We ran rev-vdW-DF2 on an adlayer of NH2 on Rh(211) (1.07 nm² cell) and found that its work function Φ at 0.9 nm⁻² is 4.72 eV, its average Bader charge per adsorbate at a coverage of 0.9 nm⁻² is -0.24 e, its work function Φ at 3.7 nm⁻² is 3.57 eV, its average Bader charge per adsorbate at a coverage of 3.7 nm⁻² is -0.26 e, its work function Φ at 5.6 nm⁻² is 2.98 eV and its average Bader charge per adsorbate at a coverage of 5.6 nm⁻² is -0.27 e.
When SiH on Ni(111) (A = 0.85 nm²) is calculated with rev-vdW-DF2 (remark: at best metastable in rev-vdW-DF2; lies above a mixture of thinner and denser layers in rev-vdW-DF2), the work function Φ at 16.5 nm⁻² is 4.46 eV and the average Bader charge per adsorbate at a coverage of 16.5 nm⁻² is 0.20 e.